[r2SCAN+rVV10] PaCl4F in No. 9: atomic volume = 28.5 Å3/atom
[r2SCAN] MnTiO(PO4) in No. 15: magnetic moment per atom = 0.00 μB/atom